Calculated properties

At the HISS level, CsRbGeBr$_{2}$Cl$_{2}$ (space group I4mm, no. 107) (remark: doubtful: the cell and its end members may not have kept one structure) shows a ΔH$_{mix}$ relative to CsRbGeBr$_{4}$ (I4mm) and CsRbGeCl$_{4}$ (I4mm) of 18.80 meV atom⁻¹.